Calculated properties

With r2SCAN+rVV10, we obtain for the (101) surface of RbCdCl3 (Pnma) a surface energy of 0.30 J/m².